First-principles data

ReCoSe4 in Cmmm
functional: MVS
mean density of states in a window of roughly ±0.2 eV centred on E_F: 0.842 states/eV per atom

KPdF3 in Pm-3m
functional: PBEsol
E_f: -1.84 eV/atom

Ga5NiSc in P4/mmm
functional: HSE06
compression modulus: 95 GPa

SnPSe2 in P21/m
functional: SevenNet-l3i5 (machine-learned potential)
volume: 27.4 A^3/atom

Sn2InCuO6 in R3, +1% [11-20] uniaxial strain
functional: MACE-MPA-0 (machine-learned potential)
E(ε) − E(0): 0.652 meV per atom
uniaxial stress (tension positive): 1.647 GPa

V5TaC4 in P4/m
functional: SevenNet-l3i5 (machine-learned potential)
remark: without LO-TO splitting
highest phonon wavenumber at q = 0 (without LO–TO splitting): 612 cm^-1

MoZr2Ge2 in P4/mbm
functional: PET-OMAD-S (machine-learned potential)
single-crystal elastic constant C44: 110.4 GPa
polycrystalline Poisson's ratio ν (Hill average): 0.242

In4CdAl3La4Mg4 in P-43m
functional: PBEsol
compression modulus: 53 GPa

wurtzite zinc(II) sulfide
functional: LAK
remark: doubtful: it includes the strain energy of another functional's geometry
E_f: -1.11 eV/atom
lab value: ZnS (phase not stated): formation enthalpy = -206 kJ/mol (298 K)

GaCuMg2Se4 in I-4, P = 4 GPa
functional: HSE06
ΔV/V: -6.035 %

TiRuRhB in F-43m
functional: r2SCAN
E_f: -0.41 eV/atom

MnGa2Al6 in P-62m, +2% uniaxial strain along [0001], other dimensions held
functional: mBEEF
E(ε) − E(0): 2.802 meV per atom
uniaxial stress (tension positive): 1.958 GPa